First-principles data

Compound, Space group, Case, Functional, Result
Tl3GeTe3, #148, "temperature: 600, bands: hse06, doping: 19", "Boltzmann transport at a constant relaxation time (r²SCAN's bands fitted to HSE06's, with spin-orbit coupling)", "Seebeck coefficient at 600 K and an electron concentration of 10¹⁹ cm⁻³ in the constant relaxation time approximation -432 uV/K; transport effective mass at an electron density of 10¹⁹ cm⁻³ and 600 K 0.60 mₑ; n-type complexity factor N_v*K* at 600 K and n = 10¹⁹ cm⁻³ 3.7; maximum n-type power factor at 600 K (τ = 10 fs) 28.8 μW/(cm K²); peak thermoelectric power factor (PF) for electrons along the most favorable axis at 600 K with a constant relaxation time of 10 fs 33.5 μW/(cm K²); thermoelectric power factor (PF) anisotropy ratio, best/worst axis, with electron doping optimized for the best axis (T = 600 K) 1.7"
Pb2GeTeSe2, #156, "temperature: 600, bands: hse06, doping: 19", "Boltzmann transport at a constant relaxation time (r²SCAN's bands fitted to HSE06's, with spin-orbit coupling)", "Seebeck coefficient at 600 K and an electron concentration of 10¹⁹ cm⁻³ in the constant relaxation time approximation -259 uV/K; transport effective mass at an electron density of 10¹⁹ cm⁻³ and 600 K 0.17 mₑ; n-type complexity factor N_v*K* at 600 K and n = 10¹⁹ cm⁻³ 3.1; maximum n-type power factor at 600 K (τ = 10 fs) 25.0 μW/(cm K²); peak thermoelectric power factor (PF) for electrons along the most favorable axis at 600 K with a constant relaxation time of 10 fs 25.6 μW/(cm K²); thermoelectric power factor (PF) anisotropy ratio, best/worst axis, with electron doping optimized for the best axis (T = 600 K) 1.0"
Sn2PbGeTe4, #8, "temperature: 600, doping: 19", a constant relaxation time in r²SCAN, Seebeck coefficient at 600 K and an electron concentration of 10¹⁹ cm⁻³ in the constant relaxation time approximation -362 uV/K; Seebeck coefficient at 600 K and a hole concentration of 10¹⁹ cm⁻³ in the constant relaxation time approximation 378 uV/K
tetragonal InAgS2, -, "temperature: 600, bands: hse06, doping: 19", "Boltzmann transport at a constant relaxation time (r²SCAN's bands fitted to HSE06's, with spin-orbit coupling)", "Seebeck coefficient at 600 K and an electron concentration of 10¹⁹ cm⁻³ in the constant relaxation time approximation -174 uV/K; transport effective mass at an electron density of 10¹⁹ cm⁻³ and 600 K 0.20 mₑ; n-type complexity factor N_v*K* at 600 K and n = 10¹⁹ cm⁻³ 0.8; maximum n-type power factor at 600 K (τ = 10 fs) 4.4 μW/(cm K²); peak thermoelectric power factor (PF) for electrons along the most favorable axis at 600 K with a constant relaxation time of 10 fs 4.6 μW/(cm K²); thermoelectric power factor (PF) anisotropy ratio, best/worst axis, with electron doping optimized for the best axis (T = 600 K) 1.0"